Computed values

crystal; symmetry; system; theory; lifetime of electrons at 2 eV by G0W0 from PBEsol [fs]; inelastic mean free path of electrons at 2 eV by G0W0 from PBEsol [nm]; lifetime of holes at 2 eV by G0W0 from PBEsol [fs]; inelastic mean free path of holes at 2 eV by G0W0 from PBEsol [nm]; inelastic mean free path of electrons at 5 eV by G0W0 from PBEsol [nm]; ratio of majority to minority electrons' paths at 2 eV by G0W0 from PBEsol
tetragonal CoFe2; P4/mmm; start: PBEsol; G0W0@PBEsol; 4.2; 1.3; 5.3; 0.8; 1.2; 27.1